First-principles data

LDA run on intermetallic VPtGa (110) surface [I4mm, No. 107], film 9.8 angstroms in thickness finished: vacuum work function = 4.76 eV
r²SCAN+SOC run on ScHfIrPd [F-43m], (110) surface, 11.5 Å film (remark: doubtful: it includes the strain energy of another functional's geometry) finished: E_surf = 1.51 J m⁻²
TM run on niobium ruthenium phosphide (NbRuP) [Pnma, No. 62], (010) surface plane, film 5.6 angstroms in thickness finished: density of states N(E) averaged over approximately EF ± 0.2 eV = 0.646 states/eV per atom
HSE06 run on ordered Cd0.125Hg0.5Zn0.375S [P3m1, No. 156], neutral Hg-site vacancy (site 2 of 4), calculated in a cell of 48 atoms finished: theoretical HOMO-LUMO gap = 0.000 eV, maximum local spin moment = 0.087 μB
WC run on scandium germanide (ScGe) [P21/m, No. 11] finished: density of states N(E) averaged over approximately EF ± 0.4 eV = 0.526 states/eV per atom
HSE06 run on In3Se2S2 [R3m, No. 160], neutral S-site vacancy (site 1 of 2), calculated in a cell of 28 atoms finished: density of states N(E) averaged over approximately EF ± 0.4 eV = 0.183 states/eV per atom
HSE06@PBE run on ordered Ge0.5Si0.5O2 [P21/c, No. 14] finished: theoretical max. energy gap near EF = 5.103 eV, theoretical HOMO-LUMO gap = 5.103 eV
PBEsol run on Sr2Mg5In3 [C222] finished: density of states N(E) averaged over approximately EF ± 0.4 eV = 0.463 states/eV per atom
OFR2 run on titanium nitride (Ti4N3) [Cmmm, No. 65] finished: density of states N(E) averaged over approximately EF ± 0.4 eV = 0.494 states/eV per atom
rev-vdW-DF2 run on scandium carbide (Sc2C) [P-3m1, No. 164], Cd incorporated on the Sc sublattice, 1 out of 18 finished: density of states N(E) averaged over approximately EF ± 0.4 eV = 0.766 states/eV per atom
rVV10 run on SbSeCl [R-3m, No. 166], Sn incorporated on the Sb sublattice, 1 out of 8 (remark: doubtful: the moment doesn't fit the electron count, so bands are partly filled on this k-mesh) finished: net spin magnetisation per cell = 0.556 μB, maximum local spin moment = 0.105 μB
r2SCAN run on Ba2CuAgAs2 [Amm2] finished: ΔEf = -0.85 eV atom⁻¹
r²SCAN+SOC run on platinum germanide (Pt2Ge) [I4/mmm, No. 139] finished: density of states N(E) averaged over approximately EF ± 0.4 eV = 0.279 states/eV per atom
r²SCAN+SOC run on lead tin sulfide (PbSnS2) [C2/m, No. 12], (010) surface plane, film 4.1 angstroms in thickness (remark: doubtful: it includes the strain energy of another functional's geometry) finished: E_surf = 0.12 J m⁻²
HSE06 run on NaTlS3 [Cm], As substituting for S (next to 2 S), 1 in 18 finished: theoretical max. energy gap near EF = 1.205 eV, theoretical HOMO-LUMO gap = 1.205 eV, net spin magnetisation per cell = 1 μB, maximum local spin moment = 0.262 μB
r2SCAN run on UHg2 [P6/mmm], (11-20) surface, 10.1 Å film finished: density of states N(E) averaged over approximately EF ± 0.2 eV = 0.909 states/eV per atom, DOS spin polarization near EF = 11.19 %, maximum local spin moment = 3.158 μB
HSE06 run on MnMg11B4N12 [Amm2, No. 38], two widely spaced dopants finished: theoretical max. energy gap near EF = 1.364 eV, theoretical HOMO-LUMO gap = 1.364 eV, net spin magnetisation per cell = 10 μB, maximum local spin moment = 4.093 μB
HSE06 run on ordered ScNbFeSi1.5Ge0.5 [Cm, No. 8] finished: theoretical energy gap = 0.00 eV
HSE06 run on titanium ruthenium silicide (TiRu2Si), (110) surface slab, ca. 15 Å thick, outermost silicon exchanged for lead finished: density of states N(E) averaged over approximately EF ± 0.2 eV = 0.248 states/eV per atom
HSE06 run on intermetallic CuAuSn (110) surface [F-43m, No. 216], film 6.4 angstroms in thickness (remark: doubtful: it includes the strain energy of another functional's geometry) finished: E_surf = 0.76 J m⁻²
HSE06 run on Sr2Pd4SnSb3 [P-4m2] finished: density of states N(E) averaged over approximately EF ± 0.4 eV = 0.396 states/eV per atom
r²SCAN+D3(BJ) run on yttrium tungsten boride (YWB4) [Pbam, No. 55], (010) surface plane, film 5.8 angstroms in thickness finished: vacuum work function = 4.31 eV
DD-RSH-CAM run on Tl2HgGeBr6 [R3], Pt substituting for Tl (site 1 of 2), 1 in 6 (remark: doubtful) finished: theoretical max. energy gap near EF = 1.519 eV
r2SCAN run on SnGe [Cm] finished: density of states N(E) averaged over approximately EF ± 0.4 eV = 0.072 states/eV per atom